Simulation summary

crystal	system	functional	remark	result
hydroxylated wurtzite ZnO(0001), with 5.6 bridging OH per nm²	reaction O-ZnMe* + H2O → O-Zn(OH)* + CH4 (co-reactant's ligand exchange; following O-H* + ZnMe2 → O-ZnMe* + CH4; the grafted Zn is bonded to one O and one OH of the surface), 1.08 nm² cell	transition-state theory on rev-vdW-DF2//r²SCAN+rVV10	r2SCAN+rVV10 missed its lab check on barriers; a lower path may exist; the barrier may be largely the molecule's release from another site; the polar slab has an unscreened field	log10 of the rate constant in s⁻¹ from the adsorbed state at 400 °C 3.6
otherwise adsorbate-free Si0.5Ge0.5(001) 2×1 surface, epitaxially strained to Si (−2.0%)	reaction BCl* → B* + Cl* (decomposition of an adsorbed fragment; the group's Cl moves to a surface Ge atom that is bonded to its site) bridging neighbouring atoms of two dimers in one row (Si and Si), in-plane supercell area 2.36 nm²	transition-state theory on HSE06-D3(BJ)//r²SCAN+rVV10	r2SCAN+rVV10 missed its lab check on barriers; a state with two lone dangling bonds may have a lower, spin-polarized form; one random arrangement of the alloy; the reference surface relaxed to a lower form	log k (base 10, s⁻¹), 400 °C 1.5; log k (base 10, s⁻¹), 600 °C 4.1; log k (base 10, s⁻¹), 800 °C 5.7; log k (base 10, s⁻¹), 1000 °C 6.8
β-Si3N4(0001) with mixed NH2 (6.0 per nm²) and NH (6.0 per nm²) termination	reaction N-H* + Sb(OEt)3 → N-Sb(OEt)2* + EtOH (first ligand exchange), in-plane supercell area 1.50 nm²	transition-state theory on r²SCAN+rVV10	this method missed its lab check on barriers	log10 of the rate constant in s⁻¹ from the adsorbed state at 100 °C 2.7; log10 of the rate constant in s⁻¹ from the adsorbed state at 200 °C 4.8; log10 of the rate constant in s⁻¹ from the adsorbed state at 300 °C 6.1; log10 of the rate constant in s⁻¹ from the adsorbed state at 400 °C 7.1
(101) surface of α-cristobalite SiO2 at a coverage of 4.9 NH2 nm⁻²	reaction N-H* + BCl3 → N-BCl2* + HCl (first ligand exchange), A_cell = 1.63 nm²	transition-state theory on HSE06-D3(BJ)//r²SCAN+rVV10	r2SCAN+rVV10 missed its lab check on barriers; the products lie above the transition state; the surface is metastable, as it has a lower form	log10 of the rate constant (s⁻¹) for reaction from the adsorbed state at 100 °C 4.1; log10 of the rate constant (s⁻¹) for reaction from the adsorbed state at 200 °C 6.0; log10 of the rate constant (s⁻¹) for reaction from the adsorbed state at 300 °C 7.2; log10 of the rate constant (s⁻¹) for reaction from the adsorbed state at 400 °C 8.1
GaN(10-10) with NH2 on every surface Ga and H on every surface N, one per atom	reaction NH2* + N2H4 → NHNH2* + NH3 (surface group's replacement), in-plane supercell area 0.99 nm²	transition-state theory on rev-vdW-DF2//r²SCAN+rVV10	not checked against measurements; a lower path may exist	log10 of the rate constant in s⁻¹ from the adsorbed state at 300 °C -2.7; log10 of the rate constant in s⁻¹ from the adsorbed state at 400 °C -0.4
GaAs(100)-(2×2), ending in As dimers with one H each	etch step *Ga + *AsH + HF(g) + H2O(g) → *Ga-F + *AsH-H + H2O(g) (HF splitting its H-F bond over Ga and AsH, with H2O as the proton's relay), 1.28 nm² cell	transition-state theory on RPBE//r²SCAN+rVV10	not checked against measurements	log10 of the rate constant (s⁻¹) from the adsorbed state at 25 °C -5.9; log10 of the rate constant (s⁻¹) from the adsorbed state at 250 °C 1.4
OH-covered a-InGaZnO4 with 6.9 OH nm⁻²	reaction O-Zr(C5H5)(NMe2)2* + H2O → O-Zr(C5H5)(NMe2)(OH)* + HNMe2 (co-reactant's ligand exchange; following O-H* + ZrCp(NMe2)3 → O-Zr(C5H5)(NMe2)2* + HNMe2; the grafted Zr is bonded to two O of the surface), in-plane supercell area 1.16 nm²	transition-state theory on r²SCAN+rVV10	this method missed its lab check on barriers; a higher saddle may lie on the way; a lower path may exist; one patch of a glass that a learned potential made; the products lie above the transition state; the saddle may be that of another motion	log10 of the rate constant in s⁻¹ from the adsorbed state at 400 °C 7.3
hydroxylated α-Al2O3(0001), with 15.3 bridging OH per nm²	reaction O-H* + Si(OMe)4 → O-Si(OMe)3* + MeOH (first ligand exchange), A_cell = 1.37 nm²	transition-state theory on r²SCAN+rVV10	this method missed its lab check on barriers	log10 of the rate constant (s⁻¹) for reaction from the adsorbed state at 100 °C 4.1; log10 of the rate constant (s⁻¹) for reaction from the adsorbed state at 200 °C 5.8; log10 of the rate constant (s⁻¹) for reaction from the adsorbed state at 300 °C 7.0; log10 of the rate constant (s⁻¹) for reaction from the adsorbed state at 400 °C 7.8
Si(110), with one H on each top Si atom	etch step (*Si)(*SiH)2SiF + HF(g) + NH3(g) → (*SiH)2SiF2 + *SiH + NH3(g) (HF breaking the Si-Si back bond, with NH3 as the proton's relay), 1.25 nm² cell	transition-state theory on HSE06-D3(BJ)//r²SCAN+rVV10 with a ωB97M-V cluster correction	r2SCAN+rVV10 missed its lab check on barriers; the saddle may be that of another motion; this method's largest rise lies between other states	log10 of the rate constant in s⁻¹ for reaction from the adsorbed state at 25 °C -7.9; log10 of the rate constant in s⁻¹ for reaction from the adsorbed state at 250 °C 0.1; log10 of the rate constant in s⁻¹ for reaction from the adsorbed state at 600 °C 4.3
monoclinic HfO2(-111) hydroxylated to 2.3 terminal OH/nm² and 2.3 bridging OH/nm²	reaction O-H* + AsCl3 → O-AsCl2* + HCl (first ligand exchange), A_cell = 1.31 nm²	transition-state theory on RPBE//r²SCAN+rVV10	r2SCAN+rVV10 missed its lab check on barriers; the reference surface relaxed to a lower form; the surface rearranged as it relaxed	log10 of the rate constant (s⁻¹) for reaction from the adsorbed state at 100 °C 7.7; log10 of the rate constant (s⁻¹) for reaction from the adsorbed state at 200 °C 8.7
uncovered Ta(110) surface	reaction NH2* → NH* + H* (ligand's decomposition on a metal; following NH3 → NH2* + H), in-plane supercell area 1.23 nm²	transition-state theory on RPBE//r²SCAN+rVV10	not checked against measurements	log k (base 10, s⁻¹), 100 °C 10.7; log k (base 10, s⁻¹), 200 °C 11.0; log k (base 10, s⁻¹), 300 °C 11.2; log k (base 10, s⁻¹), 400 °C 11.3
CoCl2(10-14) surface with one added formula unit of CoCl2	ligand transfer Cl* + Hacac → acac* + HCl, which hands acac to the added Co atom (originally bonded to 4 Cl), 1.49 nm² slab cell	transition-state theory on HSE06-D3(BJ)//r²SCAN+rVV10	r2SCAN+rVV10 missed its lab check on barriers; a higher saddle may lie on the way	log10 of the rate constant (s⁻¹) from the adsorbed state at 150 °C 4.8; log10 of the rate constant (s⁻¹) from the adsorbed state at 250 °C 6.2; log10 of the rate constant (s⁻¹) from the adsorbed state at 350 °C 7.2
H/Ge(001)-(2×1), H-covered everywhere but the reaction site	reaction SiH2CH3* + H* → SiH2* + CH4(g) (elimination from an adsorbed fragment; the group's CH3 leaves with the other site's H) at the two atoms of one dimer (Ge-SiH2CH3 and Ge-H), in-plane supercell area 2.56 nm²	transition-state theory on ωB97M-V//r²SCAN+rVV10	not checked against measurements	log10 of the rate constant in s⁻¹ from the start of the path at 300 °C -11.3; log10 of the rate constant in s⁻¹ from the start of the path at 400 °C -7.7; log10 of the rate constant in s⁻¹ from the start of the path at 500 °C -5.1
H-covered InN(000-1) surface	reaction Al(CH3)3(g) + H* → Al(CH3)2* + CH4(g) (exchange with a surface group; the molecule's C atom bonds to the surface group's H atom, and the rest of the molecule stays on the surface) at a surface N atom, 75% H coverage of the top-layer atoms, lateral cell area 1.30 nm²	transition-state theory on r²SCAN+rVV10	not checked against measurements	log10 of the rate constant in s⁻¹ from the adsorbed state at 400 °C 3.2; log10 of the rate constant in s⁻¹ from the adsorbed state at 550 °C 5.1; log10 of the rate constant in s⁻¹ from the adsorbed state at 700 °C 6.5
fluorinated (010) surface of β-Ga2O3, with terminal and bridging F at 2.9 and 8.7 nm⁻² respectively	etch step *GaF2 + *O + HF(g) + H2O(g) → *GaF2-F + *O-H + H2O(g) (HF splitting its H-F bond over GaF2 and O, with H2O as the proton's relay), at a site with one Ga that starts bonded to F at 1.75, F at 1.99, O at 1.87, O at 1.87 and O at 2.05 Å, 1.37 nm² cell	transition-state theory on HSE06-D3(BJ)//r²SCAN+rVV10	not checked against measurements; a barrierless path may exist; a higher saddle may lie on the way; the products lie above the transition state; the surface is metastable, as it has a lower form	log10 of the rate constant in s⁻¹ for reaction from the adsorbed state at 25 °C -9.6; log10 of the rate constant in s⁻¹ for reaction from the adsorbed state at 250 °C 0.1; log10 of the rate constant in s⁻¹ for reaction from the adsorbed state at 600 °C 5.3